DFT results

Q: What does r2SCAN+rVV10 give for the reaction C2H5* → H* + C2H4(g) (β-hydride elimination; the group's β H atom goes to a surface Sb atom that is bonded to its site) at two bonded surface atoms (Al-C2H5 and bare Sb) on AlSb (110) surface, otherwise clean (1.61 nm² surface cell) (remark: not checked against measurements)?
A: The activation energy barrier (Ea) is 1.79 eV, the Eb,rev referenced to the adsorbed products is 0.44 eV and the effective energy barrier including the desorption step (largest climb from any state to any later state) is 2.09 eV.

Task: estimate the r2SCAN+rVV10 result for the reaction WF6 → WF5* + F* (dissociative adsorption) on O-precovered W(110) (0.5 ML, 3-fold hollows, 2×1 overlayer) (1.13 nm² surface cell) (remark: this method missed its lab check on barriers; a structure isn't fully relaxed; the saddle covers only part of the step; the saddle may be that of another motion).
Answer: energy barrier measured from the adsorbed state 0.29 eV, saddle-point energy relative to the separated reactants -0.47 eV, activation energy of the reverse reaction 0.45 eV and overall energy barrier (largest rise from any state to a later one) 0.29 eV

Q: What does rev-vdW-DF2//r2SCAN+rVV10 give for the etch step (*Ge)(*Si)GeCl2 + Cl(g) → (*Ge)GeCl3 + *Si• (Cl• breaking the Ge-Si back bond, from the Ge side; once the site has reacted with 1 Cl2) on Si0.5Ge0.5(100)-(2×1), with one Cl on each dimer atom (at a site where one Ge atom starts bonded to Cl at 2.18, Cl at 2.27, Si at 2.44, Ge at 2.53 Å, 1.22 nm² cell) (remark: r2SCAN+rVV10 missed its lab check on barriers; includes the strain of a crowded layer; one random arrangement of the alloy; semilocal DFT tends to lower or remove radicals' barriers; the path was followed in a higher electronic state; the saddle may be that of another motion)?
A: The energy barrier from the adsorbed state is 0.35 eV and the activation energy of the reverse reaction is 1.90 eV.

Q: What does HSE06-D3(BJ)//r2SCAN+rVV10 with a ωB97M-V cluster correction give for the etch step (*Ge)(*GeH)2GeBr + H2O(g) → (*Ge)(*GeH)GeBr(OH) + *GeH2 (H2O breaking the Ge-Ge chain bond) on Ge(110) with a single hydrogen atom chemisorbed on each first-layer germanium atom (1.36 nm² surface cell) (remark: r2SCAN+rVV10 missed its lab check on barriers)?
A: The activation energy Ea with respect to the adsorbed reactant state is 2.78 eV, the relative TS energy (separated reactants = 0) is 2.57 eV and the reverse barrier height is 1.30 eV.

Task: estimate the rev-vdW-DF2//r2SCAN+rVV10 result for the etch step CF3I(g) → CF3 (on 1 O) + I (on 2 Hf), with the surface's O-Hf and Hf-O formed, and O-Hf and Hf-O parted (CF3I breaking its C-I bond) on unmodified (001) face of monoclinic-phase HfO2 (1.06 nm² surface cell) (remark: not checked against measurements; the surface is metastable, as it has a lower form).
Answer: energy barrier from the adsorbed state 1.58 eV, transition-state energy vs. reactants at infinite separation 0.99 eV, activation energy of the reverse reaction 3.56 eV and overall barrier (largest rise from any state to a later one) 1.58 eV

Task: estimate the r2SCAN+rVV10 result for the ligand transfer F* + Hacac → acac* + HF, which hands acac to a top Al atom (originally bonded to 3 N and 3 F) on AlN(0001), with three F for every four top Al atoms (1.33 nm² cell) (remark: this method missed its lab check on barriers; a bond has opened before the start, over an unknown barrier; the barrier may be largely the molecule's release from another site; the polar slab has an unscreened field).
Answer: energy barrier from the adsorbed state 0.53 eV, transition-state energy vs. reactants at infinite separation -3.30 eV and reverse barrier height referenced to the adsorbed products 0.43 eV

Q: What does r2SCAN on r2SCAN+rVV10 geometries give for the reaction Si-O + HCl → Si-Cl + H-O of one molecule with one Si-O bond in amorphous SiOₓ with x = 1.75 (modelled as Si40O70) (at the bond with the lowest transition state found) (remark: barely checked against measurements; the glass is a bond-switching model; probably about 0.2 eV too low, to judge by coupled cluster on molecules)?
A: The activation energy Ea from the lowest-energy pre-reaction state at the bond is 0.58 eV.

Q: What does r2SCAN+rVV10 give for the etch step H(g) → H (on the site's own Si), with none of the surface's bonds parted (the first reaction of H• near the Si-Si chain bond of (*Si)(*SiF)2SiF) on Si(110) with a single fluorine atom chemisorbed on each first-layer silicon atom (1.25 nm² surface cell) (remark: this method missed its lab check on barriers; another bond may react more easily; no saddle was found; semilocal DFT tends to lower or remove radicals' barriers)?
A: The barrier height above the first point on the reaction path is 0.00 eV.

Q: What does HSE06-D3(BJ)//r2SCAN+rVV10 with a ωB97M-V cluster correction give for the reaction O-H* + SiCl4 + pyridine → O-SiCl3* + pyridine·HCl (first ligand exchange) on α-cristobalite SiO2(101) surface with 4.9 single silanol groups/nm² (1.63 nm² supercell) (remark: r2SCAN+rVV10 missed its lab check on barriers)?
A: The reaction barrier with respect to the adsorbed initial state is 0.64 eV, the relative energy of the TS (separated reactants = 0) is -0.74 eV, the reverse activation barrier Ea,r with respect to the adsorbed products is 1.48 eV and the overall Ea (max. rise from any state to a later state, incl. desorption) is 1.39 eV.

Q: What does HSE06-D3(BJ)//r2SCAN+rVV10 with a ωB97M-V cluster correction give for the reaction N-H* + N-Ta(NMe2)4* → (N)2Ta(NMe2)3* + HNMe2 (later ligand exchange; following N-H* + Ta(NMe2)5 → N-Ta(NMe2)4* + HNMe2; the grafted Ta is bonded to one NH of the surface) on β-Si3N4(0001) functionalized with 6.0 NH2 and 6.0 NH per square nanometer (1.50 nm² supercell) (remark: r2SCAN+rVV10 missed its lab check on barriers; may be largely strain)?
A: The reaction barrier is 1.64 eV and the reverse activation barrier Ea,r with respect to the adsorbed products is 1.00 eV.

Task: estimate the r2SCAN+rVV10 result for the ligand transfer F* + AlF(CH3)2 → CH3* + AlF2(CH3), which hands CH3 to a top Li atom (originally bonded to 5 F) on LiF(100) (1.18 nm² cell) (remark: this method missed its lab check on barriers; no saddle was found).
Answer: energy barrier from the adsorbed state 3.23 eV

Task: estimate the RPBE//r2SCAN+rVV10 result for the reaction SiH3* → SiH2* + H* (further dissociation; following SiH3(NiPr2) → SiH3* + NiPr2*; the grafted Si is bonded to one O of the surface) on TiO2 (anatase, clean (101) surface) (1.16 nm² surface cell) (remark: not checked against measurements).
Answer: activation energy barrier (Ea) 0.80 eV and activation energy of the reverse reaction 0.02 eV

Task: estimate the HSE06-D3(BJ)//r2SCAN+rVV10 result for the reaction O-InCl2* + H2O → O-InCl(OH)* + HCl (co-reactant's ligand exchange; following O-H* + InCl3 → O-InCl2* + HCl; the grafted In is bonded to one O and one OH of the surface) on hydroxylated rutile SnO2(110), with 4.7 terminal OH and 4.7 bridging OH per nm² (1.29 nm² cell) (remark: r2SCAN+rVV10 missed its lab check on barriers; sensitive to the slab's thickness).
Answer: energy barrier measured from the adsorbed state 1.14 eV, saddle-point energy relative to the separated reactants 0.23 eV and Eb,rev referenced to the adsorbed products 0.03 eV

Task: estimate the rev-vdW-DF2//r2SCAN+rVV10 result for the ligand transfer F* + Zn(acac)2 → acac* + ZnF(acac), which hands acac to the added Al atom (originally bonded to 5 F) on alpha-AlF3 (01-12) slab with one surplus AlF3 formula unit on the surface (1.92 nm² surface cell) (remark: r2SCAN+rVV10 missed its lab check on barriers; a higher saddle may lie on the way; a lower path may exist; the barrier may be largely the molecule's release from another site; the products lie above the transition state; the saddle covers only part of the step).
Answer: energy barrier from the adsorbed state 1.50 eV and transition-state energy vs. reactants at infinite separation -0.35 eV

Q: What does rev-vdW-DF2//r2SCAN+rVV10 give for the reaction SiH2Cl* → SiH2* + Cl* (decomposition of an adsorbed fragment; the group's Cl moves to a surface Si atom that is three or more bonds from its site, and its Si atom bonds to a surface Si atom that is two bonds from its site) at the two atoms of one dimer (Si-SiH2Cl and Si-Cl) on otherwise clean Si(001)-2×1 with one P atom at the nearest like top-layer site not bonded to the site (2.36 nm² surface cell) (remark: r2SCAN+rVV10 missed its lab check on barriers; a state with two lone dangling bonds may have a lower, spin-polarized form; may be too high, as neighbouring dimers tilt alike at a saddle; the reference surface relaxed to a lower form)?
A: The activation energy barrier (Ea) is 0.60 eV.

Q: What does rev-vdW-DF2//r2SCAN+rVV10 give for the etch step *TaF2 + *F → TaF3(g) (the Ta is an adatom, and takes F from the terrace) on Ta(110) with 0.8×10¹⁴ F/cm² on its terrace (1.23 nm² surface cell) (remark: not checked against measurements)?
A: The forward activation energy is 0.89 eV and the Ea,rev (from an intermediate) is 0.41 eV.

Task: estimate the rev-vdW-DF2//r2SCAN+rVV10 result for the ligand transfer F* + SnCl4 → Cl* + SnFCl3, which hands Cl to a top Zn atom (originally bonded to 5 F) on ZnF2(110) (1.65 nm² surface cell) (remark: r2SCAN+rVV10 missed its lab check on barriers; a higher saddle may lie on the way).
Answer: energy barrier from the adsorbed state 0.15 eV, transition-state energy vs. reactants at infinite separation -0.82 eV and reverse barrier height referenced to the adsorbed products 0.42 eV

Q: What does r2SCAN+rVV10 give for the reaction O-H* + TiF4 → O-TiF3* + HF (first ligand exchange) on hydroxylated α-Al2O3 (0001) with a bridging OH density of 15.3 nm⁻² (1.37 nm² supercell) (remark: this method missed its lab check on barriers)?
A: The reaction barrier with respect to the adsorbed initial state is 0.38 eV, the relative energy of the TS (separated reactants = 0) is -0.89 eV, the reverse activation barrier Ea,r with respect to the adsorbed products is 0.87 eV and the overall Ea (max. rise from any state to a later state, incl. desorption) is 0.84 eV.

Q: What does ωB97M-V//r2SCAN+rVV10 give for the ligand transfer F* + Ga(NMe2)3 → NMe2* + GaF(NMe2)2, which hands NMe2 to a top La atom (originally bonded to 9 F) on LaF3(0001) (1.33 nm² cell) (remark: r2SCAN+rVV10 missed its lab check on barriers; a higher saddle may lie on the way; a lower path may exist)?
A: The energy barrier from the adsorbed state is 1.75 eV, the transition-state energy vs. reactants at infinite separation is -0.15 eV, the reverse barrier height referenced to the adsorbed products is 0.11 eV and the overall activation barrier including product desorption (maximum energy increase from any state to a subsequent one) is 3.06 eV.

Q: What does RPBE//r2SCAN+rVV10 give for the ligand transfer Cl* + Sn(acac)2 → acac* + SnCl(acac), which hands acac to a top Cu atom (originally bonded to 3 Cl) on CuCl(110) (1.60 nm² surface cell) (remark: r2SCAN+rVV10 missed its lab check on barriers; a higher saddle may lie on the way; a lower path may exist; the saddle may be that of another motion; the whole slab distorted, so it may not be the real surface)?
A: The energy barrier from the adsorbed state is 1.35 eV, the transition-state energy vs. reactants at infinite separation is 1.58 eV and the reverse barrier height referenced to the adsorbed products is 0.32 eV.

Task: estimate the r2SCAN+rVV10 result for the reaction PH2C(CH3)3(g) → PHC(CH3)3* + H* (dissociative adsorption; PHC(CH3)3 goes to the Ga atom and H to the As atom) at two bonded surface atoms (bare Ga and bare As) on bare GaAs(111)A(2×2) slab (1.66 nm² surface cell) (remark: this method missed its lab check on barriers).
Answer: energy barrier measured from the adsorbed state 1.37 eV, saddle-point energy relative to the separated reactants 0.43 eV and activation energy of the reverse reaction 0.86 eV

Task: estimate the rev-vdW-DF2//r2SCAN+rVV10 result for the etch step NF3(g) → F (on 2 Zr) + NF2 (near the surface, with no covalent bond to it) (NF3 breaking its N-F bond) on unmodified (001) face of monoclinic-phase ZrO2 (1.07 nm² surface cell) (remark: not checked against measurements; the surface is metastable, as it has a lower form).
Answer: energy barrier from the adsorbed state 0.07 eV, transition-state energy vs. reactants at infinite separation -0.25 eV, activation energy of the reverse reaction 0.33 eV and overall barrier (largest rise from any state to a later one) 0.07 eV

Task: estimate the rev-vdW-DF2//r2SCAN+rVV10 result for the reaction SiHMe3 → SiMe3* + H* (dissociative adsorption) on clean Cu(111) (0.88 nm² surface cell) (remark: r2SCAN+rVV10 missed its lab check on barriers).
Answer: energy barrier measured from the adsorbed state 0.27 eV, saddle-point energy relative to the separated reactants -0.24 eV, activation energy of the reverse reaction 0.44 eV and overall energy barrier (largest rise from any state to a later one) 0.27 eV

Q: What does rev-vdW-DF2//r2SCAN+rVV10 give for the reaction O-H* + WF6 → O-WF5* + HF (first ligand exchange) on TiN(111) with a complete O layer at the next N layer's sites and H on 1/3 of the O (0.93 nm² surface cell) (remark: r2SCAN+rVV10 missed its lab check on barriers)?
A: The energy barrier measured from the adsorbed state is 0.79 eV, the saddle-point energy relative to the separated reactants is 0.03 eV, the Eb,rev referenced to the adsorbed products is 0.45 eV and the effective energy barrier including the desorption step (largest climb from any state to any later state) is 0.79 eV.